tetragonal AgAlSiO$_4$ [I$\bar{4}$] by PET-MAD-S 1.6+D3(BJ) (machine-learned potential) => bulk modulus B$_0$ 81 GPa
orthorhombic HfTa$_3$Pt$_8$ [Immm] by DFT (PBEsol) => bulk modulus B$_0$ 259 GPa
hexagonal HfNbCN [P$\bar{6}$m2] by DFT (PBEsol) => bulk modulus B$_0$ 289 GPa
orthorhombic ZrNb$_2$Si$_6$ [C222] by DFT (PBEsol) => bulk modulus B$_0$ 171 GPa
Mg2SeTe [I-42d] by PET-OMAD-S (machine-learned potential) => bulk modulus B$_0$ 38 GPa
In4PAs3 [Pm] by DFT (PBEsol) => bulk modulus B$_0$ 58 GPa
monoclinic TiZr$_5$ [C2/m] by DFT (PBEsol) => bulk modulus B$_0$ 96 GPa
rhombohedral Ga$_5$P$_2$As$_2$Sb [R3m] by GFN1-xTB (tight binding) => bulk modulus B$_0$ 61 GPa
Tl3BiSe3 [R3m] by DFT (PBEsol) => bulk modulus B$_0$ 23 GPa
orthorhombic WRuIrCu [Pmmm] by hybrid DFT (HSE06) => bulk modulus B$_0$ 304 GPa
trigonal Sr$_3$STe$_2$ [P$\bar{3}$m1] by PET-OMat-S (machine-learned potential) => bulk modulus B$_0$ 36 GPa
Sr3InO [Pm-3m] by BEEF-vdW => bulk modulus B$_0$ 36 GPa
rhombohedral Hf$_2$GaN [R3m] by DFT (PBEsol) => bulk modulus B$_0$ 167 GPa
Co2Pt2NiAl [P4mm] by DFT (PBEsol) => bulk modulus B$_0$ 224 GPa
rhombohedral Mg$_2$HgZn$_2$Te$_5$ [R3m] by PET-OMat-S (machine-learned potential) => bulk modulus B$_0$ 37 GPa
tetragonal WRu$_2$Cu [P4/mmm] by DFT (PBEsol) => bulk modulus B$_0$ 266 GPa